Calculated properties

amorphous InGaZnO4 cooled from the melt at 3 K/ps, 24 In atoms, no defects, quench #7; LAK on r2SCAN geometries (remark: such values missed their lab check, which had only other elements; a learned potential made the glass); mean size of the quadrupole coupling C_Q of ¹¹⁵In (over all) 179 MHz; mean size of the quadrupole coupling C_Q of ¹¹⁵In (over the 9 bonded to 5 O) 167 MHz; mean size of the quadrupole coupling C_Q of ¹¹⁵In (over the 13 bonded to 6 O) 181 MHz